low-density SiO$_2$ glass, one Ne atom, at the bottleneck in one periodic cell, closest contact 2.95 Å between Ne of the gas and O of the glass, opening centred 2.93 Å from the nearest atom of the undisturbed structure by transition-state theory on r²SCAN+rVV10 (remark: not checked against measurements; the glass is a bond-switching model; may be far too high, as there is hardly a barrier; a lower path may be missing; the top is approximate, as no saddle converged; uncertain by an order of magnitude or more; a real film may be far more permeable) -> log10 of that cell's dilute-gas permeability in mol/(m s Pa) at 25 °C -11.6, log10 of that cell's dilute-gas permeability in mol/(m s Pa) at 200 °C -11.9, log10 of that cell's dilute-gas permeability in mol/(m s Pa) at 400 °C -12.1, log10 of that cell's dilute-gas permeability in mol/(m s Pa) at 900 °C -12.2
porous OSG (SiCOH) network of composition Si$_{27}$C$_{18}$O$_{45}$H$_{54}$ with three Si atoms for every two methyl groups, one Kr atom, at the bottleneck in one periodic cell, closest contact 2.95 Å between Kr of the gas and H of the glass, opening centred 2.49 Å from the nearest atom of the undisturbed structure by transition-state theory on r²SCAN+rVV10 (remark: not checked against measurements; the glass is a bond-switching model; uncertain by an order of magnitude or more; a real film may be far more permeable) -> log10 of that cell's dilute-gas permeability in mol/(m s Pa) at 25 °C -11.9, log10 of that cell's dilute-gas permeability in mol/(m s Pa) at 200 °C -12.5, log10 of that cell's dilute-gas permeability in mol/(m s Pa) at 400 °C -12.8
C$_{96}$H$_{54}$ model of a-C:H at 36 at% H, one HCl molecule, at the bottleneck of one simulation cell, centered 1.69 Å from the nearest atom of the unperturbed glass, shortest guest–host contact H···H 2.07 Å by transition-state theory on r²SCAN+rVV10 (remark: not checked against measurements; the glass is a bond-switching model; for the intact gas, which may also react with the glass; uncertain by an order of magnitude or more; a real film may be far more permeable) -> log10 of that cell's dilute-gas permeability in mol/(m s Pa) at 200 °C -35.7, log10 of that cell's dilute-gas permeability in mol/(m s Pa) at 400 °C -29.6
Si$_4$O$_5$N$_2$ (amorphous), one H2 molecule by transition-state theory on rev-vdW-DF2 on r²SCAN+rVV10 geometries (remark: not checked against measurements; a learned potential made the glass; uncertain by an order of magnitude or more; a real film may be far more permeable; in some cells the top is approximate, as no saddle converged) -> log10 P (P in mol m⁻¹ s⁻¹ Pa⁻¹, dilute gas, 25 °C, median of 5 cells) -25.1, log10 P (P in mol m⁻¹ s⁻¹ Pa⁻¹, dilute gas, 200 °C, median of 5 cells) -20.6, log10 P (P in mol m⁻¹ s⁻¹ Pa⁻¹, dilute gas, 400 °C, median of 5 cells) -18.3, log10 P (P in mol m⁻¹ s⁻¹ Pa⁻¹, dilute gas, 900 °C, median of 5 cells) -15.8